Simulation summary

Compound; Symmetry; Case; Theory; Remark; Calculated band gap Eg [eV]; experimental value
Na2H4NiSe2O10; P-1; -2% biaxial strain in the (100) plane; r²SCAN0; -; 6.07; -
3C-SiC; -; -; LDA; -; 1.32; band gap 2.36 eV (3C, 298 K)
NbWO5; I4mm; 4 GPa; PBE; -; 0.00; -
MnFe3; Pm-3m; +1.5% biaxial strain in the (001) plane, other dimensions held; PBEsol; doubtful; 0.00; -
HfSi2N4; R3m; ε_biax = -2% in the (11-20) plane; PBEsol; -; 2.13; -
Ni3Hg2Ga; P4/mmm; +1.5% uniaxial deformation along [110], cell otherwise fixed; LDA; -; 0.00; -
Nb2O5; Pmmn; -1.2% biaxial strain in the (001) plane; PBE; -; 2.44; unstrained Nb2O5 (amorphous): band gap 3.4 eV
InGaPAs; Pmm2; -; LDA; -; 0.31; -